{"compound": "reaction [TiO(H2O)5]²⁺ + C6H6O2 ⇌ [Ti(C6H5O2)(OH)(H2O)4]²⁺ + H2O in aqueous solution", "system": "ligand, in any protonation state: catecholate", "method": "LC-ωPBE-D3(BJ)/SMD//B3LYP-D4 with no outer waters", "remark": "not checked against measurements, and ωB97M-V/SMD's mean absolute error on binding constants is 8.1 log units", "log10 equilibrium constant (25 °C)": -4.1}
{"compound": "surface reaction N2* → 2 N* over the Si-terminated (111) plane of NiSi2", "method": "harmonic transition-state theory on rev-vdW-DF2", "remark": "this method missed its lab check on barriers; the surface itself rearranges; a much lower path may exist", "log10 of the forward rate constant in s⁻¹ at 200 °C": -19.2, "log10 of the forward rate constant in s⁻¹ at 300 °C": -14.3, "log10 of the forward rate constant in s⁻¹ at 400 °C": -10.8, "log10(k_rev/s⁻¹) at 300 °C, per site at unit coverages": -0.4, "log₁₀ of the surface reaction probability per collision from the gas phase at 300 °C": -26.7}
{"compound": "one CH4 molecule on free-standing monolayer h-BN with a triangular nine-atom hole (six B and three N) whose 9 rim atoms each carry one H", "system": "physisorbed configuration", "method": "r2SCAN+rVV10", "displacement of the most displaced sheet atom [Å]": 0.05, "net spin magnetic moment μs [Bohr magnetons]": 0.00}
{"compound": "gaseous GaH3(PMe3)", "system": "name: trihydrido(trimethylphosphine)gallium", "method": "B2GP-PLYP-D3(BJ)//ωB97X-D3(BJ)", "remark": "not checked against measurements; the ion is at best metastable", "vertical photodetachment energy of the anion (loosely associated fragments) [eV]": 1.10}
{"compound": "clean (111) surface of copper", "system": "reaction HfCp2Me2 → C12H15Hf* + H* (by C-H scission; HfCp2Me2 = bis(cyclopentadienyl)dimethylhafnium), slab cell with a surface area of 0.88 nm²", "method": "optB88-vdW//r2SCAN+rVV10", "remark": "r2SCAN+rVV10 missed its lab check on barriers", "energy barrier with respect to the adsorbed state [eV]": 1.38, "transition-state energy relative to the separated reactants [eV]": 0.52}
{"compound": "reaction N2* → 2 N* on Al-terminated θ-CuAl2(001)", "method": "harmonic transition-state theory on r2SCAN+rVV10//rev-vdW-DF2", "remark": "the same calculation in rev-vdW-DF2 missed its lab check on barriers", "log10(k_rev/s⁻¹) at 300 °C, per site at unit coverages": -17.2, "log₁₀ of the surface reaction probability per collision from the gas phase at 300 °C": -6.0}
{"compound": "a-InGaZnO_x (In:Ga:Zn = 10:1:1)", "method": "G0W0 from r2SCAN", "remark": "a learned potential made the glass; larger cells give narrower gaps", "calculated bandgap with tail states included [eV]": 2.29}
{"compound": "O_i near the a-Al2O3/a-InGaZn4O7 interface", "system": "7.0 Å into the amorphous InGaZn4O7 from interface 2, bonded to 1 In + 3 Zn at charge +2, bonded to 1 Ga + 2 In + 1 Zn at charge -2", "method": "r2SCAN", "remark": "one site in one model; the glass itself may hold the carrier; the defect moves or rebonds away from this site; not converged with the cell's size; the same calculation in HSE06 missed its lab check", "thermodynamic transition level ε(0/-2) relative to the valence band maximum of amorphous InGaZn4O7 [eV]": 0.48}
{"compound": "m-ZrO2", "system": "Cl_{O} center, charge +2, spin 1/2, on the O site with 3 Zr at a mean 2.09 Å, about C1 symmetry, nucleus: Zr with 6 O at 2.03 to 2.20 Å and 1 Cl at 2.48 Å, 4.2 Å from the atom with the most spin", "method": "r2SCAN on HSE06 geometries", "remark": "this charge is never the stable one; the isotropic part lacks core polarization; in a test radical the isotropic part was over 25% off the all-electron value", "⁹¹Zr anisotropic hyperfine coupling constant b (A∥ = a + 2b) [MHz]": -0.18}
{"compound": "F–Zn pair (neutral atoms, isolated)", "system": "energy: CM frame, scattering: classical, potential: repulsive part, state: lowest found", "method": "scalar-relativistic r2SCAN", "remark": "not checked against measurements", "diffusion cross section at 100 eV [Å²]": 2.43, "diffusion cross section at 300 eV [Å²]": 1.40, "diffusion cross section at 1000 eV [Å²]": 0.665, "diffusion cross section at 3000 eV [Å²]": 0.306}
{"compound": "bare Ru(0001)", "system": "reaction Ru(C6H6)(chd) → C12H13Ru* + H* (by C-H scission; Ru(C6H6)(chd) = (benzene)(1,3-cyclohexadiene)ruthenium) at a full inhibitor layer of butanethiol (bound by BuSH → C4H9S* + ½ H2; 5.7 per nm²), less one molecule per cell,, 1.57 nm² cell", "method": "rev-vdW-DF2//r2SCAN+rVV10", "remark": "not checked against measurements", "reaction energy from the separated reactants to the adsorbed products [eV]": 0.41}
{"compound": "hydroxylated wurtzite ZnO(0001) (5.6 bridging OH nm⁻²)", "system": "reaction O-ZnEt* + H2O → O-Zn(OH)* + C2H6 (co-reactant's ligand exchange; following O-H* + ZnEt2 → O-ZnEt* + C2H6; the grafted Zn is bonded to one O and one OH of the surface), lateral cell area of 1.08 nm²", "method": "rev-vdW-DF2//r2SCAN+rVV10", "remark": "r2SCAN+rVV10 missed its lab check on barriers; the barrier may be largely the molecule's release from another site; the polar slab has an unscreened field", "activation energy with respect to the adsorbed reactant [eV]": 1.07, "transition-state energy relative to the separated reactants [eV]": -0.05, "Ea,rev (from adsorbed products) [eV]": 1.11}
{"compound": "Si-I", "system": "C_{i}–Zn_{Si} center, charge -1, spin 1/2, about C2v symmetry, nucleus: Zn with 1 C at 1.94 Å and 2 Si at 2.29 Å, part of the defect, 1.94 Å from the atom with the most spin", "method": "DD-PBE0 on HSE06 geometries", "remark": "a lower, rearranged state exists", "CQ(⁶⁷Zn) [MHz]": 69.7, "Voronoi spin population of the atom [electrons]": 0.013}
{"compound": "one Ag atom on free-standing pristine monolayer 1T-HfS2", "method": "HSE06+rVV10 on r2SCAN+rVV10 geometries", "remark": "not checked against measurements; may not be converged", "Eb for penetration through the sheet, from the landing site [eV]": 3.54}
{"compound": "gas-phase reaction HiPr-amd → CH3CH(CH3)NHC(CH3)NH + CH3CHCH2", "system": "HiPr-amd: N,N'-diisopropylacetamidine", "method": "r2SCAN+rVV10//PBE0-D3(BJ)", "remark": "the same calculation in ωB97M-V missed its lab check on main-group barriers", "ΔH‡_298 (single step) [kJ/mol]": 247.8}
{"compound": "splitting of CH2CH(O)CHCH* into co-products CH2CHO* and C2H2* on the (110) face of molybdenum", "method": "RPBE//rev-vdW-DF2", "remark": "not checked against measurements", "reaction energy with each species adsorbed separately [eV]": -1.17}
{"compound": "NH adsorbate on a hydroxylated α-Al2O3(0001) surface with a bridging OH coverage of 15.3 per nm²", "system": "coverage 0.73 × 10¹⁴ cm⁻², molecular state", "method": "ωB97M-V//r2SCAN+rVV10", "remark": "not checked against measurements; at best metastable, as a reacted form is lower in r2SCAN+rVV10", "E_slab+ads − E_slab − E_ads,free [eV]": -0.54}
{"compound": "reaction Ir(cyclo[C(CHCH3)CHCHCHCH])* → Ir* + cyclo[C(CHCH3)CHCHCHCH]* on Ir(111) precovered with 5.8 O per nm²", "system": "lateral cell area: 1.03 nm²", "method": "harmonic transition-state theory on RPBE//rev-vdW-DF2", "remark": "the path may rise further; only an estimate, as no saddle converged", "log10 of the forward rate constant in s⁻¹ at 200 °C": -13.6, "log10 of the forward rate constant in s⁻¹ at 300 °C": -9.5, "log10 of the forward rate constant in s⁻¹ at 400 °C": -6.6, "log10(k_rev/s⁻¹) at 300 °C, per site at unit coverages": -3.4}
{"compound": "dissociative ionization of gaseous GeCl3Br into GeCl3 + Br⁺ + 2 e⁻ by electron impact", "method": "r2SCAN-D4//ωB97X-D3(BJ)", "remark": "not checked against measurements", "thermochemical onset at 0 K [eV]": 14.94}
{"compound": "(11-20)-plane 180° domain wall of wz-Al0.167Ga0.833N", "system": "inversion domain boundary of armchair type, one random atomic arrangement on 240 sites, no configurational averaging", "method": "PBEsol on r2SCAN+rVV10 geometries", "remark": "not checked against measurements", "domain wall formation energy per unit area [mJ/m²]": 357, "mean barrier for uniform one-step translation of the domain wall without kinks or nuclei [mJ/m²]": 313}
{"compound": "t-phase (P42/nmc) Hf0.5Zr0.5O2 with an uncompensated O-vacancy concentration of 1.56% of O sites", "system": "film constrained in plane to the (111) net of the polar phase, biaxially strained by 0%, own lowest-energy orientation, alloy modeled by one Hf16Zr16O63 SQS", "method": "r2SCAN", "remark": "not checked against measurements", "shortest edge length of the pseudo-cubic unit cell [Å]": 5.071, "length of the middle pseudocubic axis [Å]": 5.071, "longest edge of the pseudocubic cell [Å]": 5.214}
{"compound": "a-In–Ga–Zn–O with cation ratio In:Ga:Zn = 1:4:1", "system": "O atom (neighbours Ga at 1.87 Å (which has 4 O), Ga at 1.92 Å (4 O), Ga at 2.12 Å (5 O); 3.95 Å from the defect) at an O vacancy (charge +2; the missing O was bonded to 1 In and 2 Ga; nearest metals Ga at 2.4 Å, In at 2.5 Å, Ga at 2.9 Å, Ga at 2.9 Å and Ga at 3.3 Å)", "method": "LAK on r2SCAN geometries", "remark": "such values missed their lab check; a learned potential made the glass", "C_Q (e²qQ/h) of ¹⁷O [MHz]": 4.30, "asymmetry parameter η of the electric field gradient tensor": 0.73}
{"compound": "cubic GaP", "system": "Si_{i} center", "method": "r2SCAN", "remark": "the guest may have taken a host atom's site; this charge state isn't settled", "shortest Si–P separation, defect charge +3 [Å]": 2.27}
{"compound": "Si32P4O74 supercell representing PSG with Si/P = 8", "system": "one Ne atom, lowest-energy site in one cell, centered 2.95 Å from the nearest atom of the pristine glass, shortest contact Ne–O 2.96 Å", "method": "rev-vdW-DF2 on r2SCAN+rVV10 geometries", "remark": "not checked against measurements; the glass is a bond-switching model", "incorporation energy E_inc (free-gas reference, negative means bound) [eV]": -0.09}
{"compound": "amorphous HfO2 with 6.7 OH/nm²", "system": "reaction [CH3O3S]* + Hf(NMe2)4 → NMe2* + [CH3O3S]Hf(NMe2)3* (Hf(NMe2)4 = tetrakis(dimethylamido)hafnium) at a full inhibitor layer of methanesulfonic acid (bound by MeSO3H + OH* → CH3SO3* + H2O; 4.2 per nm²), supercell area 1.19 nm², p_gas = 10 Pa", "method": "transition-state theory on r2SCAN+rVV10", "remark": "not checked against measurements; from a constrained structure, not a true saddle; one patch of a glass that a learned potential made; the constraint may raise the top; with estimated vibrations", "log10(ν / s⁻¹) of the reaction out of the adsorbed state at 250 °C": 13.1, "common logarithm of the forward reaction rate coefficient (per second, from the adsorbed state) at 250 °C": -5.8}
{"compound": "the gas-phase dissociation PGMEA⁺ (rearranged) → CH3OCH2C(CH3)OC(O)CH3 + H⁺", "system": "parent molecule: 1-methoxy-2-propyl acetate", "method": "ωB97M-V//ωB97X-D3(BJ)", "remark": "not checked against measurements", "dissociation energy at 0 K [eV]": 9.31}
{"compound": "P4mm PbTiO3(001) ferroelectric capacitor with SrO-terminated SrRuO3(001) top and bottom electrodes in short circuit", "system": "17 cation planes thick, ending in TiO2, cubic perovskite SrRuO3 strained to fit the film, abrupt single-domain model, with Sn in place of all the outermost cations at its top interface, polarized away from the top interface, at the interface that the polarization points away from", "method": "r2SCAN+rVV10", "remark": "not checked against measurements", "distance between the film's outermost cation plane and the first electrode plane [Å]": 2.24, "buckling of the interfacial electrode plane [Å]": 0.20, "Bader charge summed over the near half of the electrode, per interface area [e/nm²]": 2.31, "average atoms-in-molecules (AIM) charge q(O) of the film's outermost oxygen [e]": -1.35, "furthest extent of the film's oxygen beyond its last cation layer towards the electrode [Å]": 0.38}
{"compound": "amorphous InZnO_x (In/Zn = 1/2)", "system": "Zn atom (bonded to 5 O and 1 H; to 5 O without the defect; 1.75 Å from the defect) at interstitial H (charge -1; as H on metal; nearest metals Zn at 1.7 Å, Zn at 1.7 Å, Zn at 1.8 Å, Zn at 2.8 Å and In at 3.2 Å)", "method": "r2SCAN", "remark": "not checked against measurements; a learned potential made the glass; it may ionize in a larger cell; usually not the lowest form at this charge; without the cell's charged background, about 0.2 eV higher per unit of positive charge; with the core hole its sign may differ", "Zn 1s BE shift (initial state only) vs. mean Zn BE of the defect-free film [eV]": -0.20, "change in the atom's initial-state Zn 1s binding energy on introducing the defect [eV]": -0.17}
{"compound": "gaseous RhOF2", "system": "name: difluorooxorhodium", "method": "ωB97M-V//ωB97X-D3(BJ)", "remark": "a ground state's spin is unsure", "E(cation//cation) − E(cation//neutral) [eV]": -0.26}
{"compound": "amorphous InGaZnO4 with 6.9 OH groups/nm²", "system": "Ga atom (bonded to 3 C, and to O of the surface) of intact adsorbed GaMe3, coverage = 0.86/nm2", "method": "r2SCAN ΔSCF on r2SCAN+rVV10 geometries", "remark": "not checked against measurements; one small patch, and a learned potential made the glass; the surface is metastable, as it has a lower form; at best metastable, as a reacted form is lower", "Ga 2p3/2 core-level shift (CLS) from gallium coordinated to 3 C in an isolated GaMe3 molecule [eV]": -2.09, "initial-state part of the Ga 2p3/2 shift (relative to Ga bonded to 3 C in gaseous GaMe3) [eV]": -1.07, "final-state (screening) part of the Ga 2p3/2 shift (relative to Ga bonded to 3 C in gaseous GaMe3) [eV]": -1.02}
{"compound": "TiAlN2", "space_group": "I41/amd", "system": "Co on Ti's site, an ordered alloy", "method": "RPBE on r2SCAN geometries", "remark": "not checked against measurements", "defect formation energy of dissolved Co, chemical potentials fixed by bulk Co and bulk Ti [eV]": 3.39}
{"compound": "a-In–Ga–Zn–O with cation ratio In:Ga:Zn = 3:1:1", "system": "O atom (bonded to 3 Ga; 1.79 Å from the defect) at interstitial H (charge -1; as a hydroxyl; nearest metals Zn at 2.3 Å, Zn at 2.4 Å, Ga at 2.5 Å, Ga at 2.6 Å and In at 2.6 Å)", "method": "LAK on r2SCAN geometries", "remark": "such values missed their lab check; a learned potential made the glass; it may ionize in a larger cell; metals trap two of the electrons, and in HSE06 such forms are almost never as stable as charge +1", "C_Q (e²qQ/h) of ¹⁷O [MHz]": 4.28}